Formula, Symmetry, System, Functional, Remark, Frequency of the lowest Γ-point optical mode (negative values denote imaginary frequencies) [cm-1]
rocksalt AgBr, Fm-3m, -1% biaxial strain in the (111) plane, DFT (PBEsol), -, 86.97
ordered W0.5Mo0.5Te2, P-6m2, -, PBE+D3(BJ), -, 29.72
VHfCN, P4/mmm, -, DFT (PBEsol), -, 104.5
4H-Ge, P63/mmc, -4.5% biaxial strain in the (0001) plane, PET-OMAD-S (machine-learned potential), -, 43.17
ZnIn2Te4, I-4, at 1.5 GPa, DFT (PBEsol), -, 47.83
LuFeTe3, Pm-3m, -, PET-OMat-S (machine-learned potential), -, -112.2
WAl, P-6m2, -, EAM (force field), doubtful: it relaxed to a cell whose proportions differ from the given one's by over 8%, 86.44
Sb2Ga2PAs3, R3m, -, SevenNet-0 (machine-learned potential), -, -25.61
La2S2Te, P-3m1, on the lattice of Nd2S2Te, DFT (PBE), -, 79.84
Mg2SiGeO6, R3, -, MACE-MPA-0 (machine-learned potential), -, 202.1
Cs2LiTe3, Cmcm, -, PET-OMat-S (machine-learned potential), -, -167.2
stannite CuZn2InSe4, -, at 1 GPa, PET-MAD-S 1.6+D3(BJ) (machine-learned potential), -, 60.72